DFT results

DFT (LDA) predicts that an isolated sheet of AlIn₅Te₃Se₃ (remark: doubtful: it includes the strain energy of another functional's geometry) has a mixing energy relative to isostructural In₂TeSe and Al₂TeSe sheets of -6.858 meV atom⁻¹.
r2SCAN+D3(BJ) predicts that triclinic indium gallium selenide In₂GaSe₃ [P1, no. 1] has an electron effective mass m* of 0.13 m_0.
HSE06@PBE gives nitrogen-site carbon (C(N)) (site 4 of 4) in monoclinic Mg₂GeSiN₄ [P2₁, no. 4] (1 out of 16) a calculated largest E_g near the Fermi energy of 2.453 eV, a calculated HOMO-LUMO energy gap ΔE_HL of 1.934 eV, a total spin magnetic moment of the cell of 1 μ_B and a largest single-site spin moment (m_max) of 0.220 μ_B.
revPBE+D3(BJ) gives an isolated sheet of Janus SnSSe (3 layers thick) a calculated lowest direct band-gap energy E_dir of 1.035 eV.
DFT (LDA) gives the (100) surface plane of monoclinic Co₂Al₅ intermetallic [C2/m, no. 12] (11.1 Å thick) a D(E) averaged from about 0.2 eV below to about 0.2 eV above E_F of 0.546 states/eV per atom.
vdW-DF-C09 gives a sheet of CoTe2 [P-3m1] (2 layers) a work function of 4.8 eV.
DFT (r2SCAN) gives zirconium-site vanadium in tetragonal zirconium chromium boride Zr₂CrB₂ [P4/mbm, no. 127] (1 out of 12) (remark: not the ground state; doubtful) a D(E) averaged from about 0.4 eV below to about 0.4 eV above E_F of 0.535 states/eV per atom, a spin polarisation near the Fermi level of -53.45 %, a total spin magnetic moment of the cell of 9.315 μ_B and a largest single-site spin moment (m_max) of 1.906 μ_B.
DFT (LDA) predicts that rhombohedral ordered Sn₀.₃₇₅Si₀.₁₂₅Ge₀.₅ [R3, no. 146] has a D(E) averaged from about 0.4 eV below to about 0.4 eV above E_F of 0.313 states/eV per atom.
WC gives the (010) surface of Ca2In [Pnma] (5.3 Å film) a work function of 1.7 eV.
DFT-PBEsol predicts that monoclinic indium aluminum oxide InAlO₃ [Cm, no. 8] (remark: doubtful) has a hole effective mass m_h* harmonically averaged over directions of 3.745 m_0.
optB88-vdW gives neutral antisite iridium on the lanthanum sublattice (Ir(La)) in tetragonal lanthanum iridium silicide LaIrSi₃ [I4mm, no. 107] (vs. pure elements, 25 atoms/cell) (remark: doubtful: it includes the strain energy of another functional's geometry) an energy of formation of 4.3 eV.
DFT-PBE gives a (111)-cut slab of Sc₃In intermetallic (≈8 Å thick, In → Mg substitution at the outermost In sites) a D(E) averaged from about 0.2 eV below to about 0.2 eV above E_F of 1.740 states/eV per atom.
PBE+D3 gives the (100) surface plane of monoclinic KAgSb₂S₄ [C2, no. 5] (13.6 Å thick) a calculated lowest direct band-gap energy E_dir of 1.516 eV.
MACE-MPA-0 (machine-learned potential) gives a neutral Zn-on-Se antisite (site 3 of 3) in Zn4TeSe3 [R3m] (32-atom cell, from the pure elements) an energy of formation of 3.2 eV.
DFT-PBE gives Li4AgCuSb2 [R3m] an a of 4.596 Å, a unit-cell parameter c of 22.52 Å, a crystal density of 5.353 g/cm³, an avg. NN distance r_NN of 2.769 Å and a shortest interatomic distance of 2.724 Å.
DFT (r2SCAN) gives monoclinic Ge₂ZrTiO₈ [P2/m, no. 10] (remark: doubtful: it includes the strain energy of another functional's geometry) an enthalpy of formation of -2.6 eV per atom.
DFT (LDA) predicts that an isolated sheet of hexagonal SiC [P6̄m2, no. 187] (3 layers thick) has a cleavage energy E_cl of 0.3 J/m2.
DFT-PBE predicts that nitrogen-site carbon (C(N)) (next to 3 Mg and 2 Sn) in hexagonal magnesium tin nitride MgSnN₂ [P6̄m2, no. 187] (1 out of 16) (remark: doubtful) has a D(E) averaged from about 0.4 eV below to about 0.4 eV above E_F of 0.181 states/eV per atom.
In the lab, FeB (Pnma) shows a work function of 3.6 eV. DFT-PBEsol predicts that the (001) surface plane of beta-FeB (8.0 Å thick) has a work function of 4.7 eV.
DFT-PBE gives the (001) surface plane of orthorhombic hafnium titanium silicide HfTiSi [Cmcm, no. 63] (8.6 Å thick) a work function of 3.5 eV.
DFT (r2SCAN) predicts that the (110) surface plane of tetragonal strontium magnesium selenide SrMgSe₂ [P4/mmm, no. 123] (5.9 Å thick) has a specific surface energy of 0.3 J/m2.
DFT (r2SCAN) predicts that the (010) surface plane of orthorhombic lithium copper oxide Li₂CuO₂ [Immm, no. 71] (7.4 Å thick) (remark: doubtful: it includes the strain energy of another functional's geometry) has a specific surface energy of 0.7 J/m2.
DFT-PBEsol gives the (111) surface plane of cubic Ag₂O [Pn3̄m, no. 224] (10.9 Å thick) an EA of 4.6 eV.
DFT (LDA) gives an isolated sheet of molybdenum telluride MoTe₂ a calculated largest E_g near the Fermi energy of 1.210 eV and a calculated HOMO-LUMO energy gap ΔE_HL of 1.210 eV.
DFT-PBE predicts that a neutral missing carbon atom (V(C)) (next to 4 Si) in trigonal GeSi₂C₂Sn [P3m1, no. 156] (supercell of 24 atoms) has a D(E) averaged from about 0.4 eV below to about 0.4 eV above E_F of 0.202 states/eV per atom.
DFT-PBEsol predicts that the (112̄0) surface plane of rhombohedral chromium telluride Cr₂Te₃ [R3̄, no. 148] (6.8 Å thick) has a D(E) averaged from about 0.2 eV below to about 0.2 eV above E_F of 0.405 states/eV per atom, a spin polarisation near the Fermi level of 85.04 % and a largest single-site spin moment (m_max) of 3.076 μ_B.
DFT-PBEsol gives the (110) surface of HfTiN2 [P4/mmm] (4.4 Å film) an avg. NN distance r_NN of 2.112 Å, a slab thickness d between the centres of the outermost atoms of 2.317 Å and a shortest interatomic distance of 2.094 Å.
rev-vdW-DF2 gives the (111) surface of HfRh3 [Pm-3m] (11.2 Å film) a D(E) averaged from about 0.2 eV below to about 0.2 eV above E_F of 1.045 states/eV per atom.
DFT (LDA) gives a neutral missing phosphorus atom (V(P)) (next to 1 Al and 3 Ga) in trigonal Ga₃Al₂InN₃P₃ [P31m, no. 157] (vs. pure elements, 36 atoms/cell) (remark: doubtful: it includes the strain energy of another functional's geometry) an energy of formation of 1.7 eV.
DFT (LDA) predicts that the (112̄0) surface plane of rhombohedral titanium nickel silicide TiNiSi₄ [R3̄m, no. 166] (9.1 Å thick) has a D(E) averaged from about 0.2 eV below to about 0.2 eV above E_F of 0.414 states/eV per atom.
DFT (LDA) gives the (100) surface plane of tetragonal lanthanum rhodium germanide LaRhGe₃ [I4mm, no. 107] (4.4 Å thick) (remark: doubtful: it includes the strain energy of another functional's geometry) a specific surface energy of 1.3 J/m2.
r2SCAN+rVV10 gives an isolated sheet of trigonal ZrPI [P3m1, no. 156] (number of layers: 1) (remark: doubtful) a VBM depth below vacuum of 6.8 eV.